Simulation summary

The etch step (*N)(*O)2Si(NH2) + HF(g) → (*N)(*O)2SiF + NH3(g) (HF replacing NH2) on a-Si2N2O (1.7 NH2 nm⁻², 3.4 OH nm⁻², 3.4 NH nm⁻²) (at the silicon atom that originally has 1.63 and 1.64 Å Si-O bonds and 1.71 and 1.72 Å Si-N bonds, losing the 1.71 Å bond, 1.18 nm² per cell) was studied in HSE06-D3(BJ)//r2SCAN+rVV10 (remark: its edge-sharing tetrahedra may be unusually reactive; one patch of a glass that a learned potential made; one site of one small amorphous model; the surface is metastable, as it has a lower form), where its calculated gap of the thin slab with its surface states (after the step, with any gaseous product gone) equals 5.27 eV, its highest occupied level of the slab (after the step, with any gaseous product gone, relative to vacuum) equals -6.60 eV and its lowest unoccupied level of the slab (after the step, with any gaseous product gone, relative to vacuum) equals -1.33 eV.

Within r2SCAN+rVV10, the etch step (*O)3SiF + FNO(g) → (*O)2SiF2 + *ONO (FNO breaking the Si-O back bond) on SiO2 (amorphous, F coverage 4.1 nm⁻²) (cleavage of the 1.64 Å bond of the Si initially coordinated by F at 1.56 Å and O at 1.61, 1.62 and 1.64 Å, cell area 1.45 nm²) (remark: one edge is a state of the slab's back; one patch of a glass that a learned potential made; one site of one small amorphous model; the surface is metastable, as it has a lower form) is found to have a calculated gap of the thin slab with its surface states (before the step) of 6.49 eV, a calculated gap of the thin slab with its surface states (at the transition state) of 2.39 eV and a calculated gap of the thin slab with its surface states (with the products adsorbed) of 3.46 eV.

A neutral P atom on N's site in clean AlN(0001)-(2×2) surface with Al adatoms (in-plane supercell area of 1.00 nm²) was studied in HSE06-D3(BJ)//r2SCAN+rVV10 (remark: includes a rearrangement of the surface; its k-points omit Γ, so the gap may be too wide), where its calculated gap of the thin slab with its surface states (with P in the fourth atomic layer) equals 1.75 eV, its highest occupied level of the slab (with P in the fourth atomic layer, relative to vacuum) equals -4.57 eV, its lowest unoccupied level of the slab (with P in the fourth atomic layer, relative to vacuum) equals -2.82 eV, its calculated gap of the thin slab with its surface states (with P in the sixth atomic layer) equals 1.86 eV, its highest occupied level of the slab (with P in the sixth atomic layer, relative to vacuum) equals -4.62 eV and its lowest unoccupied level of the slab (with P in the sixth atomic layer, relative to vacuum) equals -2.76 eV.

Within HSE06-D3(BJ)//r2SCAN+rVV10, the reaction O-H* + SnBr4 → O-SnBr3* + HBr (first ligand exchange) on hydroxylated HfO2(-111) of the monoclinic phase, with 2.3 terminal and 2.3 bridging OH groups per nm² (in-plane supercell area of 1.31 nm²) is found to have a calculated gap of the thin slab with its surface states (before the step) of 5.93 eV, a highest occupied level of the slab (before the step, relative to vacuum) of -7.75 eV, a lowest unoccupied level of the slab (before the step, relative to vacuum) of -1.82 eV, a calculated gap of the thin slab with its surface states (after the step, with any gaseous product gone) of 4.28 eV, a highest occupied level of the slab (after the step, with any gaseous product gone, relative to vacuum) of -7.90 eV and a lowest unoccupied level of the slab (after the step, with any gaseous product gone, relative to vacuum) of -3.62 eV.

The reaction F* + H* → HF(g) (recombinative desorption) at the two atoms of one dimer (Si-F and Si-H) on otherwise chlorine-covered, 2×1-reconstructed (001) surface of silicon (in-plane supercell area of 2.36 nm²) was studied in HSE06-D3(BJ)//r2SCAN+rVV10 (remark: its k-points omit Γ, so the gap may be too wide; the saddle may be that of another motion), where its calculated gap of the thin slab with its surface states (at the transition state) equals 1.86 eV.

The etch step (*N)SiF3 + HF(g) → *NH + SiF4(g) (HF breaking the last Si-N back bond, with a neighbouring group of the surface as the proton's relay; once the site has reacted with 2 HF) on amorphous Si3N4 substrate covered with NH2 at 4.3 per nm² and NH at 4.3 per nm² (Si site with initial Si-F bond lengths of 1.58, 1.58 and 1.58 Å and Si-N of 1.67 Å, cleavage of the 1.67 Å bond, 1.16 nm² surface cell) was studied in HSE06-D3(BJ)//r2SCAN+rVV10 (remark: one patch of a glass that a learned potential made; one site of one small amorphous model; the surface is metastable, as it has a lower form), where its calculated gap of the thin slab with its surface states (before the step) equals 4.66 eV, its highest occupied level of the slab (before the step, relative to vacuum) equals -5.77 eV and its lowest unoccupied level of the slab (before the step, relative to vacuum) equals -1.10 eV.

The etch step (*Ge)GeH2Cl → *GeCl + GeH2(g) (GeH2 leaving) on slab of Ge(111) whose top-layer atoms are each capped with one H (simulation cell of 1.25 nm²) was studied in HSE06-D3(BJ)//r2SCAN+rVV10 (remark: its k-points omit Γ, so the gap may be too wide; the saddle covers only part of the step), where its calculated gap of the thin slab with its surface states (at the transition state) equals 1.71 eV.

The reaction ZnEt2 → ZnEt* + Et* (dissociative adsorption) on bare monoclinic ZrO2(-111) (in-plane supercell area of 1.33 nm²) was studied in HSE06-D3(BJ)//r2SCAN+rVV10, where its calculated gap of the thin slab with its surface states (before the step) equals 5.25 eV, its highest occupied level of the slab (before the step, relative to vacuum) equals -7.57 eV, its lowest unoccupied level of the slab (before the step, relative to vacuum) equals -2.32 eV and its calculated gap of the thin slab with its surface states (with the products adsorbed) equals 3.54 eV.

The etch step *Al + *OH + HF(g) + H2O(g) → *Al-F + H2O(g) + H2O(g) (HF turning OH into H2O, with H2O as the proton's relay) on AlN(10-10) surface with one OH on every surface Al atom and one H on every surface N atom (simulation cell of 0.93 nm²) was studied in HSE06-D3(BJ)//r2SCAN+rVV10 (remark: the surface is metastable, as it has a lower form), where its calculated gap of the thin slab with its surface states (before the step) equals 5.85 eV, its highest occupied level of the slab (before the step, relative to vacuum) equals -7.55 eV, its lowest unoccupied level of the slab (before the step, relative to vacuum) equals -1.69 eV, its calculated gap of the thin slab with its surface states (at the transition state) equals 5.80 eV, its calculated gap of the thin slab with its surface states (after the step, with any gaseous product gone) equals 5.87 eV and its highest occupied level of the slab (after the step, with any gaseous product gone, relative to vacuum) equals -7.78 eV.

Within HSE06-D3(BJ)//r2SCAN+rVV10, the reaction O-Ta(NMe2)4* + H2O → O-Ta(NMe2)3(OH)* + HNMe2 (co-reactant's ligand exchange; following O-H* + Ta(NMe2)5 → O-Ta(NMe2)4* + HNMe2; the grafted Ta is bonded to one O of the surface) on hydroxylated α-Al2O3(0001), with 15.3 bridging OH per nm² (1.37 nm² cell) is found to have a calculated gap of the thin slab with its surface states (before the step) of 4.08 eV, a highest occupied level of the slab (before the step, relative to vacuum) of -4.94 eV, a lowest unoccupied level of the slab (before the step, relative to vacuum) of -0.86 eV, a calculated gap of the thin slab with its surface states (at the transition state) of 3.59 eV, a calculated gap of the thin slab with its surface states (after the step, with any gaseous product gone) of 4.48 eV and a highest occupied level of the slab (after the step, with any gaseous product gone, relative to vacuum) of -5.47 eV.

Within r2SCAN+rVV10, the etch step (*Ge)2(*GeH)Si(OH) + HBr(g) → (*Ge)2SiBr(OH) + *GeH2 (HBr breaking the Si-Ge dimer bond) on (100) surface of Si0.5Ge0.5 whose dimers each carry OH on silicon and H on germanium, on alternate sides of the row (cleavage of the 2.46 Å bond of the Si initially coordinated by O at 1.66 Å and Ge at 2.39, 2.39 and 2.46 Å, cell area 1.22 nm²) (remark: its k-points omit Γ, so the gap may be too wide; one random arrangement of the alloy) is found to have a calculated gap of the thin slab with its surface states (before the step) of 1.49 eV and a calculated gap of the thin slab with its surface states (after the step, with any gaseous product gone) of 1.52 eV.

Within HSE06-D3(BJ)//r2SCAN+rVV10, a neutral As atom on N's site in clean (11-20) surface of AlN (in-plane supercell area of 1.07 nm²) (remark: its k-points omit Γ, so the gap may be too wide) is found to have a calculated gap of the thin slab with its surface states (with As in the third atomic layer) of 3.84 eV, a highest occupied level of the slab (with As in the third atomic layer, relative to vacuum) of -5.75 eV, a lowest unoccupied level of the slab (with As in the third atomic layer, relative to vacuum) of -1.91 eV, a calculated gap of the thin slab with its surface states (with As in the fourth atomic layer) of 3.90 eV, a highest occupied level of the slab (with As in the fourth atomic layer, relative to vacuum) of -5.73 eV and a lowest unoccupied level of the slab (with As in the fourth atomic layer, relative to vacuum) of -1.83 eV.

Within HSE06-D3(BJ)//r2SCAN+rVV10, a neutral In atom on Si's site in hydrogen-covered Si(001) with a (2×1) reconstruction (in-plane supercell area of 2.36 nm²) (remark: its electronic state is in doubt; its k-points omit Γ, so the gap may be too wide) is found to have a calculated gap of the thin slab with its surface states (with In in the fourth atomic layer (between the dimer rows)) of 0.27 eV, a highest occupied level of the slab (with In in the fourth atomic layer (between the dimer rows), relative to vacuum) of -5.18 eV, a lowest unoccupied level of the slab (with In in the fourth atomic layer (between the dimer rows), relative to vacuum) of -4.91 eV, a calculated gap of the thin slab with its surface states (with In in the fourth atomic layer (under a dimer row)) of 0.30 eV, a highest occupied level of the slab (with In in the fourth atomic layer (under a dimer row), relative to vacuum) of -5.18 eV and a lowest unoccupied level of the slab (with In in the fourth atomic layer (under a dimer row), relative to vacuum) of -4.88 eV.

Within HSE06-D3(BJ)//r2SCAN+rVV10, the etch step PF3(g) → F (on 2 Mg) + PF2 (on 2 Mg and 1 O), with the surface's Mg-O parted (PF3 breaking its P-F bond) on bare MgO(100) (1.41 nm² cell) (remark: the product is barely a minimum) is found to have a calculated gap of the thin slab with its surface states (with the products adsorbed) of 4.81 eV.

Within r2SCAN+rVV10, the reaction CH3* + H* → CH2* + H2(g) (elimination from an adsorbed fragment; the group's H leaves with the other site's H) at two bonded surface atoms (Si-CH3 and C-H) on otherwise hydrogen-terminated 4H-SiC(11-20) surface (in-plane supercell area of 1.07 nm²) (remark: its k-points omit Γ, so the gap may be too wide) is found to have a calculated gap of the thin slab with its surface states (before the step) of 3.95 eV and a calculated gap of the thin slab with its surface states (at the transition state) of 1.92 eV.

Within HSE06-D3(BJ)//r2SCAN+rVV10, the etch step *GaCl + Cl2(g) → *GaCl-Cl + Cl (on 1 As), where Cl is shared with Ga (Cl2 splitting its Cl-Cl bond; once the site has reacted with 1 Cl2) on clean GaAs(110) surface (simulation cell of 1.35 nm²) (remark: its k-points omit Γ, so the gap may be too wide) is found to have a calculated gap of the thin slab with its surface states (before the step) of 2.06 eV, a highest occupied level of the slab (before the step, relative to vacuum) of -6.12 eV, a lowest unoccupied level of the slab (before the step, relative to vacuum) of -4.07 eV and a calculated gap of the thin slab with its surface states (with the products adsorbed) of 1.99 eV.

The reaction In(CH3)3(g) → In(CH3)2* + CH3* (dissociative adsorption; In(CH3)2 goes to the P atom and CH3 to the In atom) at two top atoms that face each other across a trough (bare In and bare P) on clean (110) surface of InP (in-plane supercell area of 1.47 nm²) was studied in HSE06-D3(BJ)//r2SCAN+rVV10 (remark: its k-points omit Γ, so the gap may be too wide; the saddle covers only a later part of the step; the saddle may be that of another motion), where its calculated gap of the thin slab with its surface states (at the transition state) equals 2.26 eV.

The etch step *GeCl2 + HCl(g) → *GeCl2-Cl + H (on 1 O) (HCl splitting its H-Cl bond; once the site has reacted with 2 HCl) on bare rutile GeO2(110) (1.07 nm² cell) was studied in HSE06-D3(BJ)//r2SCAN+rVV10 (remark: sensitive to the slab's thickness), where its calculated gap of the thin slab with its surface states (before the step) equals 3.41 eV, its highest occupied level of the slab (before the step, relative to vacuum) equals -8.64 eV, its lowest unoccupied level of the slab (before the step, relative to vacuum) equals -5.23 eV and its calculated gap of the thin slab with its surface states (at the transition state) equals 3.31 eV.

Within r2SCAN+rVV10, a neutral S atom on Si's site in hydrogen-terminated Si(001)-2×1 surface with an in-plane strain of −3.0% (in-plane supercell area of 2.22 nm²) (remark: a carrier lies partly on the slab's underside; includes a rearrangement of the surface; its k-points omit Γ, so the gap may be too wide) is found to have a calculated gap of the thin slab with its surface states (with S in the top atomic layer) of 1.01 eV and a calculated gap of the thin slab with its surface states (with S in the second atomic layer) of 0.77 eV.

The etch step *Ga + *NH + HF(g) + H2O(g) → *Ga-F + *NH-H + H2O(g) (HF splitting its H-F bond over Ga and NH, with H2O as the proton's relay) on F/H-terminated GaN(10-10) (one F per surface Ga, one H per surface N) (simulation cell of 0.99 nm²) was studied in HSE06-D3(BJ)//r2SCAN+rVV10, where its calculated gap of the thin slab with its surface states (before the step) equals 3.85 eV, its highest occupied level of the slab (before the step, relative to vacuum) equals -8.71 eV and its lowest unoccupied level of the slab (before the step, relative to vacuum) equals -4.86 eV.

The reaction OH* + NH3 → NH2* + H2O (surface group's replacement) on amorphous InGaZnO4 surface with 6.9 OH groups per square nanometer (in-plane supercell area of 1.16 nm²) was studied in r2SCAN+rVV10 (remark: one patch of a glass that a learned potential made), where its calculated gap of the thin slab with its surface states (before the step) equals 1.87 eV and its calculated gap of the thin slab with its surface states (after the step, with any gaseous product gone) equals 1.87 eV.

The etch step *OH + *OH → *O + H2O(g) (H2O forming from OH and a neighbouring OH; once the site has reacted with 2 HBr) on unpassivated hexagonal La2O3(0001) (simulation cell of 1.20 nm²) was studied in HSE06-D3(BJ)//r2SCAN+rVV10, where its calculated gap of the thin slab with its surface states (at the transition state) equals 5.12 eV, its calculated gap of the thin slab with its surface states (after the step, with any gaseous product gone) equals 5.07 eV, its highest occupied level of the slab (after the step, with any gaseous product gone, relative to vacuum) equals -7.09 eV and its lowest unoccupied level of the slab (after the step, with any gaseous product gone, relative to vacuum) equals -2.01 eV.

The etch step *In + *OH + HF(g) → *In-F + H2O(g) (HF turning OH into H2O; once the site has reacted with 1 HF) on pristine bixbyite In2O3(111) (simulation cell of 1.78 nm²) was studied in HSE06-D3(BJ)//r2SCAN+rVV10, where its calculated gap of the thin slab with its surface states (before the step) equals 2.36 eV, its highest occupied level of the slab (before the step, relative to vacuum) equals -7.10 eV, its lowest unoccupied level of the slab (before the step, relative to vacuum) equals -4.73 eV, its calculated gap of the thin slab with its surface states (after the step, with any gaseous product gone) equals 2.36 eV, its highest occupied level of the slab (after the step, with any gaseous product gone, relative to vacuum) equals -7.36 eV and its lowest unoccupied level of the slab (after the step, with any gaseous product gone, relative to vacuum) equals -5.00 eV.

The etch step *Ga + *OH + HF(g) + H2O(g) → *Ga-F + H2O(g) + H2O(g) (HF turning OH into H2O, with H2O as the proton's relay) on hydroxylated beta-phase Ga2O3(010) carrying 5.8 on-top OH and 5.8 bridging OH per nm² (simulation cell of 1.37 nm²) was studied in HSE06-D3(BJ)//r2SCAN+rVV10 (remark: the saddle covers only a later part of the step), where its calculated gap of the thin slab with its surface states (at the transition state) equals 4.65 eV.